First-principles data

| Crystal | Case | Functional | Remark | Result |
|---|---|---|---|---|
| CdTe (F-43m) with Cl on 6.25% of the Te sites (9.0×10²⁰ cm⁻³) | periodic array of neutral dopants, at the undoped r2SCAN+rVV10 lattice, no spin-orbit coupling | HSE06 on r2SCAN geometries | this method missed its lab check; the Fermi level is uncertain; the sampled k-points may miss some valleys | height of the Fermi level above the valence band top 2.530 eV; shift of the absorption edge to higher energy 1.125 eV |
| a regular C-O bond near the interface of SiO2 on 4H-SiC(1-100) | 0.4 Å into the amorphous SiO2 from interface 1, total charge 0, reaction: C-O + H2O → C-OH + H-O | DFT-r2SCAN | one path at one site in one model; may include a change elsewhere in the stack; the reactants have a lower arrangement; not checked against measurements | energy of the reaction-path starting point relative to the neutral site and H2O at infinite separation 0.39 eV |